Relaxed structures from a DFT study of these cases:
- O on C's site with added H near the interface of nitrided SiO2 on the polar faces of 4H-SiC
- O on C's site near the interface of nitrided SiO2 on the polar faces of 4H-SiC

They can include metastable forms and reference structures, such as a clean host or a free molecule. Learned potentials proposed many of the starting structures, and made any amorphous part.

A periodic cell (C82H4N13O63Si122, net moment 1 μB), relaxed in r2SCAN:
284
Lattice="11.0972 0 0 -0.4268 11.089 0 -0.4669 -0.38 26.8402" pbc="T T T"
C 8.008 0.736 0.541
C 2.043 2.099 0.725
C 3.302 7.323 0.715
C 0.221 7.992 0.715
C 10.146 2.978 0.805
C 6.358 6.55 0.771
N 5.026 1.414 0.928
C 1.233 5.098 0.87
N 8.398 8.822 0.896
N 5.427 9.601 0.873
N 10.564 11.007 0.907
N 7.117 3.646 0.979
N 4.214 4.322 0.98
N 9.272 5.864 1.016
N 2.47 10.287 0.952
Si 9.748 1.171 1.312
Si 5.048 7.888 1.291
Si 2.013 8.589 1.347
Si 10.065 9.328 1.316
Si 7.126 10.043 1.259
Si 1.597 0.361 1.37
Si 6.704 1.939 1.352
Si 3.779 2.625 1.367
Si 0.781 3.372 1.433
Si 8.797 4.174 1.441
Si 5.863 4.813 1.448
Si 2.964 5.55 1.438
Si 8.07 7.113 1.413
Si 4.161 10.794 1.367
Si -0.137 6.288 1.483
C 9.707 1.169 3.218
C 6.737 1.891 3.244
C 5.019 7.807 3.206
C 2.016 8.533 3.241
C 10.149 9.276 3.224
C 7.156 10.063 3.189
C 1.602 0.414 3.257
C 3.737 2.627 3.262
C 0.768 3.371 3.298
C 8.857 4.125 3.307
C 5.881 4.862 3.311
C 2.906 5.597 3.303
C -0.095 6.322 3.33
C 8.006 7.092 3.287
C 4.168 10.768 3.253
Si 6.305 0.175 3.878
Si 3.313 0.905 3.894
Si 0.324 1.642 3.889
Si 8.434 2.389 3.894
Si 5.452 3.123 3.902
Si 2.478 3.863 3.918
Si 10.572 4.597 3.934
Si 7.582 5.364 3.931
Si 4.608 6.096 3.911
Si 1.616 6.821 3.917
Si 9.716 7.573 3.917
Si 6.726 8.332 3.866
Si 3.737 9.04 3.868
Si 0.747 9.774 3.883
Si 8.864 10.523 3.854
C 6.312 0.171 5.777
C 3.321 0.907 5.786
C 0.329 1.644 5.779
C 8.445 2.387 5.787
C 5.462 3.126 5.789
C 2.475 3.867 5.799
C 10.579 4.606 5.813
C 7.587 5.358 5.811
C 4.609 6.094 5.797
C 1.618 6.823 5.805
C 9.721 7.569 5.804
C 6.729 8.313 5.774
C 3.743 9.036 5.774
C 0.758 9.769 5.779
C 8.87 10.513 5.761
Si 1.61 0.407 6.394
Si 9.722 1.144 6.397
Si 6.741 1.894 6.411
Si 3.757 2.635 6.41
Si 0.766 3.372 6.415
Si 8.865 4.121 6.416
Si 5.881 4.855 6.425
Si 2.905 5.593 6.418
Si -0.094 6.339 6.426
Si 8.013 7.081 6.428
Si 5.028 7.815 6.415
Si 2.04 8.544 6.423
Si 10.152 9.289 6.421
Si 7.163 10.03 6.404
Si 4.177 10.764 6.401
C 1.615 0.402 8.27
C 9.725 1.136 8.276
C 6.746 1.899 8.296
C 3.764 2.641 8.286
C 0.769 3.375 8.296
C 8.865 4.128 8.29
C 5.88 4.852 8.315
C 2.909 5.592 8.296
C -0.091 6.346 8.309
C 8.024 7.074 8.323
C 5.033 7.805 8.304
C 2.047 8.542 8.321
C 10.161 9.286 8.319
C 7.167 10.023 8.296
C 4.184 10.764 8.291
Si -0.082 -0.077 8.939
Si 8.019 0.659 8.926
Si 5.037 1.407 8.917
Si 2.066 2.114 8.884
Si 10.126 2.871 8.872
Si 7.169 3.628 8.937
Si 1.202 5.13 8.913
Si 6.315 6.575 8.945
Si 3.332 7.302 8.948
Si 8.452 8.802 8.95
Si 5.46 9.525 8.931
Si 2.472 10.279 8.92
Si 4.173 4.364 8.956
Si 9.317 5.84 8.961
Si 0.34 8.055 8.977
C 2.073 2.097 10.743
C 10.114 2.864 10.718
C -0.076 -0.075 10.846
C 8.014 0.658 10.817
C 5.036 1.416 10.801
C 7.177 3.635 10.831
C 1.207 5.136 10.782
C 6.325 6.569 10.839
C 8.46 8.804 10.843
C 5.454 9.511 10.827
C 2.477 10.281 10.807
C 4.169 4.369 10.871
C 9.341 5.841 10.876
C 3.331 7.289 10.852
C 0.359 8.057 10.92
Si 0.76 3.359 11.159
Si 9.728 1.166 11.427
Si 6.737 1.909 11.43
Si 3.735 2.628 11.446
Si 2.089 8.563 11.414
Si 4.191 10.781 11.407
Si 1.63 0.411 11.481
Si 8.905 4.098 11.454
Si 5.893 4.85 11.478
Si 2.866 5.58 11.546
Si 8.039 7.074 11.457
Si 5.038 7.772 11.476
Si 10.162 9.304 11.511
Si 7.156 10.025 11.45
Si -0.037 6.31 11.577
C 0.739 3.331 12.881
O 2.305 8.655 13.064
C 9.715 1.179 13.308
C 6.707 1.916 13.299
C 3.72 2.61 13.346
C 8.032 7.069 13.32
C 7.116 10.031 13.334
C 4.185 10.771 13.277
C 1.639 0.448 13.437
C 8.919 4.074 13.378
C 5.917 4.85 13.384
C 5 7.739 13.402
C 10.095 9.302 13.409
C 2.853 5.493 13.522
C -0.036 6.267 13.575
Si 3.758 9.061 13.795
Si 6.277 0.195 13.92
Si 0.342 1.802 13.886
Si 8.423 2.376 13.923
Si 2.232 3.679 13.876
Si -0.358 4.364 13.933
Si 7.656 5.344 13.926
Si 3.362 0.895 13.968
Si 5.439 3.148 13.981
Si 9.719 7.559 14.009
Si 6.729 8.287 13.973
Si 8.798 10.57 13.97
Si 4.583 5.977 14.077
Si 0.29 10.223 14.385
Si 1.623 6.453 14.633
C 0.7 3.159 15.187
O 3.42 9.161 15.369
H 6.724 8.293 15.454
O 3.629 0.986 15.596
O 8.396 2.193 15.562
O 7.795 5.454 15.557
O 8.498 10.717 15.604
N 6.287 0.431 15.665
N 5.365 3.12 15.745
O 4.599 5.719 15.731
N 9.489 7.667 15.72
N 0.698 9.372 15.841
Si 2.146 8.373 15.996
Si 7.902 0.766 16.189
H 2.022 4.661 16.233
N 1.554 5.552 16.165
Si 5.043 1.473 16.268
H 0.671 3.072 16.273
Si 8.823 6.274 16.497
Si -0.563 8.572 16.737
Si 4.99 4.489 16.752
O 10.01 5.251 16.967
Si 0.41 5.787 17.376
O 0.202 7.39 17.535
O 2.625 8.198 17.548
O 7.896 0.878 17.767
O 3.833 3.887 17.788
O 6.05 5.122 17.819
O 8.034 6.861 17.751
O 4.885 1.507 17.883
O 9.878 9.408 17.941
Si 6.749 6.369 18.58
Si 3.896 2.526 18.697
O 5.78 7.652 18.719
O 2.426 1.854 18.794
O 0.088 0.59 18.881
O 0.899 5.315 18.851
O 1.817 10.25 18.96
Si 2.359 8.721 19.057
Si 7.555 0.312 19.229
O 5.885 10.354 19.221
Si 9.936 10.32 19.262
Si 1.631 0.599 19.4
Si 5.368 8.878 19.692
O 8.432 10.594 19.695
O 3.768 8.833 19.838
O 1.362 7.729 19.889
O 7.343 5.902 20.004
O 7.394 1.636 20.134
Si 0.563 6.317 20.102
O 4.449 2.718 20.198
O 10.02 6.295 20.188
O -0.45 9.727 20.63
O 8.829 3.877 20.753
Si 8.713 5.511 20.772
O 1.549 0.672 21.035
O 6.022 8.571 21.129
Si 7.84 2.695 21.28
O 1.106 5.715 21.49
Si 5.027 2.605 21.703
O 6.449 3.387 21.774
Si 0.209 10.649 21.814
O 7.606 10.433 22.139
O 5.381 1.088 22.173
O 8.55 5.974 22.299
O 8.562 1.88 22.487
Si 6.571 9.244 22.472
O 10.527 0.192 22.677
O 3.925 3.165 22.733
O 1.197 9.906 22.864
Si 8.957 0.378 22.963
Si 1.253 5.833 23.08
O 7.328 8.129 23.312
O 5.35 9.854 23.333
Si 7.701 6.587 23.503
O 2.34 6.955 23.481
Si 5.265 0.272 23.569
O 1.786 4.415 23.617
O 6.363 5.698 23.691
O -0.132 6.21 23.795
O 3.7 0.23 23.895
Si 3.156 3.693 24.046
Si 2.009 10.375 24.193
O 8.625 0.056 24.535
O 4.588 7.345 24.725
O 6.135 0.932 24.791
O 4.173 4.702 24.793
O 8.589 6.602 24.84
Si 2.991 7.557 24.821
Si 5.274 5.877 24.855
O 2.561 9.086 24.972
O 2.656 2.542 25.065
Si 10.077 6.109 25.14
O 1.483 0.159 25.155
O -0.043 2.217 25.215
O 8.281 2.402 25.351
Si 7.611 0.902 25.501
O 9.953 4.519 25.474
Si 1.423 1.687 25.694
Si 9.738 2.955 25.829
O 2.525 6.726 26.143
O -0.309 7.197 26.149
O 6.123 5.873 26.222
H 0.807 4.729 26.62

A periodic cell (C82H4N13O63Si122, charge +1), relaxed in r2SCAN:
284
Lattice="11.0972 0 0 -0.4268 11.089 0 -0.4669 -0.38 26.8402" pbc="T T T"
C 8.003 0.737 0.543
C 2.038 2.102 0.725
C 3.296 7.326 0.719
C 0.215 7.994 0.718
C 10.141 2.979 0.808
C 6.353 6.552 0.772
N 5.019 1.416 0.932
C 1.227 5.101 0.876
N 8.391 8.825 0.9
N 5.42 9.604 0.877
N 10.557 11.01 0.91
N 7.11 3.648 0.982
N 4.207 4.325 0.985
N 9.266 5.866 1.022
N 2.463 10.289 0.956
Si 9.742 1.174 1.312
Si 5.041 7.891 1.29
Si 2.006 8.592 1.348
Si 10.059 9.331 1.315
Si 7.119 10.046 1.258
Si 1.59 0.364 1.368
Si 6.697 1.941 1.35
Si 3.772 2.628 1.367
Si 0.776 3.374 1.433
Si 8.791 4.176 1.44
Si 5.857 4.815 1.448
Si 2.957 5.553 1.439
Si 8.063 7.116 1.413
Si 4.154 10.797 1.367
Si -0.143 6.291 1.484
C 9.699 1.172 3.221
C 6.728 1.894 3.246
C 5.01 7.81 3.209
C 2.008 8.536 3.245
C 10.14 9.278 3.227
C 7.146 10.066 3.193
C 1.593 0.417 3.26
C 3.729 2.63 3.267
C 0.761 3.374 3.302
C 8.848 4.128 3.309
C 5.872 4.865 3.315
C 2.897 5.601 3.308
C -0.103 6.325 3.335
C 7.997 7.095 3.291
C 4.159 10.771 3.257
Si 6.296 0.178 3.877
Si 3.304 0.908 3.892
Si 0.316 1.645 3.887
Si 8.425 2.392 3.892
Si 5.444 3.126 3.901
Si 2.469 3.867 3.919
Si 10.564 4.599 3.932
Si 7.573 5.366 3.929
Si 4.599 6.099 3.912
Si 1.608 6.824 3.917
Si 9.706 7.576 3.915
Si 6.716 8.334 3.866
Si 3.728 9.043 3.868
Si 0.738 9.777 3.88
Si 8.854 10.525 3.852
C 6.3 0.174 5.781
C 3.311 0.912 5.79
C 0.319 1.647 5.783
C 8.434 2.39 5.789
C 5.452 3.129 5.793
C 2.465 3.873 5.807
C 10.568 4.608 5.816
C 7.576 5.359 5.814
C 4.598 6.098 5.804
C 1.607 6.827 5.812
C 9.709 7.571 5.806
C 6.715 8.315 5.781
C 3.732 9.039 5.78
C 0.747 9.773 5.782
C 8.858 10.515 5.763
Si 1.6 0.41 6.389
Si 9.71 1.147 6.391
Si 6.73 1.897 6.409
Si 3.748 2.639 6.408
Si 0.755 3.375 6.413
Si 8.854 4.122 6.412
Si 5.87 4.858 6.423
Si 2.895 5.6 6.422
Si -0.107 6.34 6.421
Si 8 7.082 6.424
Si 5.013 7.817 6.418
Si 2.028 8.549 6.419
Si 10.139 9.291 6.413
Si 7.151 10.033 6.401
Si 4.167 10.768 6.399
C 1.604 0.406 8.271
C 9.713 1.139 8.275
C 6.735 1.901 8.3
C 3.754 2.646 8.291
C 0.757 3.378 8.302
C 8.853 4.129 8.293
C 5.867 4.855 8.319
C 2.897 5.601 8.312
C -0.105 6.346 8.31
C 8.008 7.073 8.325
C 5.013 7.808 8.32
C 2.031 8.549 8.33
C 10.146 9.288 8.318
C 7.153 10.026 8.298
C 4.171 10.768 8.297
Si -0.095 -0.073 8.924
Si 8.008 0.661 8.923
Si 5.027 1.411 8.916
Si 2.056 2.119 8.877
Si 10.113 2.872 8.869
Si 7.156 3.63 8.935
Si 1.188 5.133 8.913
Si 6.298 6.577 8.945
Si 8.435 8.801 8.937
Si 5.448 9.529 8.93
Si 2.46 10.286 8.915
Si 4.162 4.368 8.957
Si 9.302 5.84 8.956
Si 3.309 7.314 8.961
Si 0.32 8.054 8.961
C 2.067 2.103 10.741
C 10.104 2.861 10.722
C -0.086 -0.076 10.835
C 8.007 0.658 10.821
C 5.026 1.417 10.808
C 7.165 3.636 10.834
C 1.193 5.137 10.786
C 6.301 6.572 10.845
C 8.44 8.799 10.834
C 5.443 9.514 10.833
C 2.464 10.291 10.819
C 4.156 4.375 10.878
C 9.325 5.838 10.879
C 3.292 7.314 10.908
C 0.328 8.052 10.913
Si 0.749 3.36 11.15
Si 9.723 1.162 11.423
Si 6.731 1.909 11.43
Si 3.73 2.631 11.445
Si 8.019 7.069 11.45
Si 2.03 8.589 11.398
Si 7.148 10.024 11.444
Si 4.187 10.783 11.407
Si 1.613 0.43 11.463
Si 8.892 4.094 11.453
Si 5.881 4.85 11.481
Si 5.02 7.781 11.48
Si 10.133 9.302 11.471
Si 2.848 5.575 11.559
Si -0.054 6.299 11.576
C 0.743 3.317 12.874
O 2.082 8.833 13.175
C 9.732 1.155 13.317
C 6.711 1.909 13.301
C 3.718 2.604 13.349
C 8.016 7.063 13.314
C 7.136 10.016 13.335
C 4.186 10.768 13.286
C 8.917 4.062 13.38
C 5.914 4.846 13.389
C 4.954 7.739 13.403
C 10.145 9.283 13.38
C 1.623 0.416 13.455
C 2.849 5.475 13.527
C -0.036 6.25 13.59
Si 3.769 9.086 13.845
Si 6.298 0.19 13.927
Si 0.349 1.797 13.861
Si 8.429 2.363 13.929
Si 2.229 3.664 13.879
Si -0.362 4.343 13.937
Si 7.654 5.335 13.933
Si 3.365 0.899 13.983
Si 5.443 3.141 13.99
Si 9.708 7.536 14.001
Si 6.716 8.28 13.978
Si 0.695 9.812 14.033
Si 8.827 10.547 13.952
Si 4.575 5.958 14.086
Si 1.639 6.394 14.675
C 0.692 3.131 15.182
O 3.435 9.137 15.406
H 6.698 8.283 15.457
O 3.661 0.975 15.601
O 8.418 2.18 15.564
O 7.806 5.468 15.559
O 8.587 10.724 15.589
N 6.323 0.413 15.668
N 5.386 3.112 15.75
O 4.593 5.706 15.733
N 9.47 7.7 15.702
N 0.755 9.331 15.691
Si 2.176 8.314 16.054
Si 7.947 0.745 16.191
N 1.574 5.482 16.184
Si 5.077 1.463 16.28
H 0.661 3.035 16.267
H 2.034 4.589 16.271
Si 8.81 6.314 16.504
Si -0.518 8.601 16.647
Si 5.004 4.483 16.762
O 10.009 5.309 16.981
Si 0.427 5.794 17.373
O 0.32 7.418 17.382
O 2.687 8.221 17.59
O 8.008 6.911 17.742
O 7.927 0.846 17.764
O 3.85 3.879 17.789
O 6.064 5.131 17.81
O 4.905 1.501 17.889
O 10.009 9.425 17.895
Si 6.74 6.385 18.587
Si 3.912 2.519 18.705
O 5.747 7.648 18.735
O 2.434 1.863 18.788
O 0.089 0.608 18.893
O 0.893 5.355 18.855
O 1.825 10.271 18.954
Si 2.37 8.748 19.093
Si 7.584 0.275 19.232
Si 9.974 10.307 19.246
O 5.885 10.352 19.227
Si 1.636 0.617 19.411
O 8.443 10.492 19.633
Si 5.366 8.881 19.717
O 1.335 7.757 19.869
O 3.765 8.855 19.895
O 7.351 5.907 19.995
O 7.47 1.603 20.133
Si 0.554 6.342 20.117
O 4.463 2.71 20.201
O 10.013 6.317 20.183
O -0.426 9.733 20.624
O 8.846 3.883 20.737
Si 8.715 5.514 20.772
O 1.561 0.683 21.042
O 6.048 8.569 21.135
Si 7.874 2.689 21.273
O 1.108 5.742 21.494
Si 5.049 2.601 21.707
O 6.474 3.376 21.747
Si 0.223 10.654 21.819
O 7.624 10.45 22.122
O 5.403 1.083 22.171
O 8.552 5.969 22.3
O 8.59 1.893 22.494
Si 6.598 9.254 22.475
O 10.54 0.19 22.679
O 3.954 3.165 22.741
O 1.211 9.905 22.861
Si 8.971 0.386 22.965
Si 1.263 5.838 23.088
O 7.367 8.144 23.309
O 5.375 9.857 23.336
Si 7.709 6.595 23.503
O 2.348 6.96 23.488
Si 5.277 0.27 23.569
O 1.803 4.414 23.596
O 6.362 5.72 23.686
O -0.124 6.206 23.802
O 3.711 0.227 23.886
Si 3.17 3.696 24.044
Si 2.018 10.378 24.194
O 8.624 0.057 24.533
O 4.591 7.356 24.744
O 6.135 0.935 24.795
O 4.177 4.712 24.795
O 8.591 6.597 24.843
Si 2.994 7.563 24.831
Si 5.277 5.887 24.858
O 2.565 9.092 24.981
O 2.659 2.55 25.065
Si 10.08 6.108 25.144
O 1.491 0.165 25.151
O -0.042 2.218 25.216
O 8.282 2.403 25.353
Si 7.612 0.903 25.501
O 9.956 4.519 25.483
Si 1.426 1.692 25.691
Si 9.739 2.955 25.83
O 2.519 6.729 26.148
O 6.128 5.873 26.226
O -0.311 7.198 26.154
H 0.802 4.733 26.625

A periodic cell (C82H4N13O63Si122, charge -1), relaxed in r2SCAN:
284
Lattice="11.0972 0 0 -0.4268 11.089 0 -0.4669 -0.38 26.8402" pbc="T T T"
C 8.008 0.735 0.54
C 2.044 2.099 0.723
C 3.304 7.324 0.714
C 0.222 7.991 0.714
C 10.147 2.978 0.803
C 6.358 6.55 0.77
N 5.028 1.414 0.925
C 1.234 5.098 0.867
N 8.399 8.822 0.894
N 5.429 9.6 0.87
N 2.472 10.286 0.949
N 10.565 11.007 0.904
N 7.118 3.646 0.976
N 4.216 4.322 0.977
N 9.274 5.863 1.013
Si 9.75 1.171 1.314
Si 5.049 7.888 1.293
Si 2.015 8.589 1.348
Si 10.067 9.328 1.319
Si 7.128 10.042 1.261
Si 1.599 0.361 1.371
Si 6.705 1.939 1.354
Si 3.781 2.625 1.368
Si 0.782 3.372 1.433
Si 8.798 4.174 1.443
Si 5.865 4.812 1.449
Si 2.965 5.55 1.438
Si 8.072 7.113 1.414
Si 4.163 10.794 1.369
Si -0.136 6.289 1.483
C 9.709 1.169 3.215
C 6.739 1.891 3.242
C 5.021 7.807 3.204
C 2.019 8.532 3.238
C 10.151 9.275 3.223
C 7.158 10.063 3.187
C 1.604 0.413 3.255
C 3.74 2.626 3.259
C 0.77 3.371 3.296
C 8.858 4.125 3.305
C 5.883 4.862 3.309
C 2.908 5.597 3.3
C -0.093 6.323 3.328
C 8.008 7.092 3.285
C 4.171 10.768 3.251
Si 6.308 0.175 3.881
Si 3.316 0.904 3.896
Si 0.326 1.641 3.891
Si 8.436 2.389 3.896
Si 5.455 3.123 3.904
Si 2.48 3.862 3.919
Si 10.575 4.598 3.936
Si 7.584 5.364 3.933
Si 4.61 6.096 3.914
Si 1.618 6.82 3.919
Si 9.718 7.573 3.921
Si 6.729 8.331 3.868
Si 3.739 9.04 3.871
Si 0.749 9.774 3.886
Si 8.866 10.523 3.857
C 6.316 0.171 5.774
C 3.324 0.907 5.783
C 0.332 1.644 5.776
C 8.449 2.387 5.785
C 5.465 3.126 5.786
C 2.479 3.866 5.795
C 10.582 4.606 5.81
C 7.59 5.359 5.809
C 4.612 6.094 5.795
C 1.621 6.822 5.802
C 9.724 7.569 5.803
C 6.732 8.313 5.771
C 3.747 9.035 5.771
C 0.761 9.769 5.776
C 8.874 10.512 5.759
Si 1.613 0.406 6.399
Si 9.726 1.143 6.402
Si 6.744 1.894 6.415
Si 3.76 2.635 6.413
Si 0.769 3.371 6.417
Si 8.868 4.121 6.42
Si 5.884 4.855 6.43
Si 2.907 5.592 6.422
Si -0.091 6.339 6.432
Si 8.017 7.081 6.434
Si 5.032 7.814 6.419
Si 2.043 8.543 6.426
Si 10.156 9.289 6.427
Si 7.167 10.029 6.408
Si 4.181 10.763 6.405
C 1.619 0.401 8.267
C 9.73 1.135 8.274
C 6.749 1.899 8.293
C 3.768 2.641 8.283
C 0.773 3.374 8.289
C 8.869 4.129 8.287
C 5.884 4.852 8.313
C 2.912 5.589 8.294
C -0.086 6.345 8.31
C 8.029 7.075 8.323
C 5.038 7.804 8.302
C 2.052 8.54 8.315
C 10.166 9.286 8.319
C 7.173 10.021 8.292
C 4.189 10.762 8.287
Si 8.022 0.657 8.93
Si 5.04 1.406 8.92
Si 2.068 2.114 8.889
Si 10.132 2.872 8.875
Si 7.173 3.628 8.941
Si 1.205 5.126 8.922
Si 5.467 9.524 8.937
Si 2.477 10.276 8.922
Si -0.077 -0.078 8.951
Si 4.177 4.363 8.961
Si 9.322 5.841 8.968
Si 6.321 6.576 8.951
Si 3.337 7.299 8.951
Si 0.345 8.055 8.987
Si 8.459 8.804 8.96
C 2.078 2.098 10.737
C 10.119 2.867 10.713
C -0.07 -0.073 10.847
C 8.015 0.657 10.809
C 5.038 1.414 10.797
C 7.182 3.635 10.829
C 1.21 5.127 10.786
C 6.334 6.569 10.839
C 3.339 7.283 10.845
C 8.47 8.807 10.847
C 5.464 9.51 10.827
C 2.485 10.275 10.795
C 4.175 4.367 10.869
C 9.346 5.842 10.876
C 0.367 8.056 10.918
Si 0.762 3.348 11.183
Si 9.728 1.171 11.432
Si 6.74 1.906 11.432
Si 3.735 2.626 11.448
Si 2.097 8.56 11.413
Si 4.193 10.777 11.407
Si 1.642 0.408 11.496
Si 8.913 4.097 11.46
Si 5.898 4.85 11.48
Si 8.049 7.079 11.464
Si 5.044 7.771 11.479
Si 10.176 9.309 11.544
Si 7.167 10.027 11.465
Si 2.869 5.576 11.552
Si -0.03 6.309 11.585
C 0.729 3.297 12.9
O 2.333 8.632 13.05
C 9.693 1.196 13.287
C 6.702 1.919 13.297
C 3.725 2.613 13.341
C 8.043 7.075 13.324
C 7.132 10.04 13.344
C 4.192 10.77 13.273
C 1.665 0.442 13.399
C 8.919 4.077 13.378
C 5.921 4.853 13.384
C 5.011 7.74 13.402
C 10.117 9.313 13.423
C 2.854 5.486 13.521
C -0.033 6.262 13.569
Si 3.763 9.061 13.791
Si 6.28 0.192 13.915
Si 3.352 0.891 13.944
Si 8.421 2.376 13.911
Si 2.222 3.66 13.877
Si -0.352 4.346 13.933
Si 7.663 5.35 13.925
Si 0.329 1.718 13.964
Si 5.435 3.149 13.974
Si 9.74 7.582 14.005
Si 6.742 8.297 13.972
Si 8.843 10.59 14.008
Si 4.583 5.98 14.072
Si 0.199 10.386 14.517
Si 1.619 6.461 14.619
C 0.705 3.153 15.203
O 3.427 9.159 15.368
H 6.729 8.288 15.453
O 3.606 0.989 15.583
O 8.378 2.197 15.554
O 7.798 5.453 15.558
O 8.428 10.702 15.629
N 6.26 0.441 15.662
N 5.349 3.125 15.743
O 4.603 5.729 15.729
N 9.511 7.657 15.726
N 0.703 9.373 15.885
Si 2.136 8.383 15.977
Si 7.872 0.778 16.186
H 1.974 4.657 16.207
N 1.549 5.571 16.164
Si 5.016 1.476 16.252
H 0.681 3.087 16.293
Si 8.834 6.271 16.49
Si 4.981 4.494 16.743
Si -0.552 8.569 16.752
O 10.007 5.239 16.981
Si 0.406 5.788 17.375
O 2.618 8.183 17.54
O 0.174 7.381 17.587
O 8.039 6.855 17.748
O 7.86 0.915 17.769
O 3.828 3.896 17.792
O 6.041 5.122 17.82
O 4.864 1.507 17.874
O 9.852 9.399 17.951
Si 6.751 6.368 18.566
Si 3.888 2.53 18.687
O 5.79 7.657 18.714
O 2.418 1.858 18.804
O 0.086 0.587 18.881
O 0.901 5.305 18.852
Si 2.36 8.713 19.041
O 1.818 10.245 18.967
Si 7.542 0.33 19.222
O 5.881 10.36 19.229
Si 9.924 10.322 19.255
Si 1.629 0.594 19.394
Si 5.368 8.879 19.683
O 8.426 10.626 19.695
O 3.769 8.83 19.828
O 1.376 7.726 19.901
O 7.341 5.903 19.998
O 7.375 1.644 20.145
Si 0.567 6.317 20.09
O 4.447 2.721 20.192
O 10.022 6.296 20.191
O -0.468 9.727 20.631
O 8.823 3.882 20.763
Si 8.71 5.517 20.765
O 1.544 0.668 21.033
O 6.019 8.57 21.125
Si 7.831 2.701 21.283
O 1.101 5.71 21.487
Si 5.021 2.609 21.695
O 6.441 3.393 21.784
Si 0.2 10.648 21.807
O 7.603 10.433 22.139
O 5.374 1.093 22.174
O 8.544 5.987 22.293
O 8.554 1.883 22.49
Si 6.565 9.245 22.466
O 10.523 0.195 22.678
O 3.915 3.168 22.727
O 1.187 9.905 22.863
Si 8.953 0.38 22.959
Si 1.247 5.833 23.073
O 7.317 8.134 23.317
O 5.343 9.857 23.327
Si 7.698 6.592 23.499
O 2.334 6.955 23.478
Si 5.261 0.274 23.566
O 1.781 4.419 23.62
O 6.362 5.699 23.689
O -0.136 6.211 23.792
O 3.696 0.23 23.892
Si 3.152 3.694 24.041
Si 2.003 10.376 24.188
O 8.622 0.056 24.533
O 4.584 7.345 24.715
O 6.132 0.93 24.789
O 4.172 4.702 24.788
O 8.587 6.604 24.836
Si 2.987 7.557 24.817
Si 5.271 5.878 24.852
O 2.558 9.087 24.966
O 2.654 2.543 25.061
Si 10.075 6.109 25.138
O 1.481 0.16 25.153
O -0.043 2.219 25.214
O 8.281 2.401 25.35
Si 7.609 0.901 25.501
O 9.95 4.518 25.47
Si 1.423 1.687 25.694
Si 9.737 2.955 25.829
O 2.527 6.728 26.14
O -0.311 7.197 26.146
O 6.12 5.877 26.219
H 0.808 4.73 26.617
